Simulation summary

* Gd3TiO6 in R3: r2SCAN+U magnetic moment 0.00 μB/atom
* V2CrTcNiAlB4 in Pmm2: r2SCAN (remark: the magnetic order is undecided) magnetic moment 0.11 μB/atom
* CoC in P3m1: r2SCAN+rVV10 (remark: the magnetic order is undecided) magnetic moment 0.90 μB/atom
* Ir2SiO7 in C2/c: r2SCAN magnetic moment 0.00 μB/atom
* Th4AuAs3 in Pm-3m: r2SCAN+rVV10 magnetic moment 0.00 μB/atom
* Mg5Si in R-3m: r2SCAN magnetic moment 0.00 μB/atom
* Bi2Sb2PoSe2 in R-3m: r2SCAN+D4 magnetic moment 0.00 μB/atom
* Cd2BeO3 in P6_3mc: r2SCAN magnetic moment 0.00 μB/atom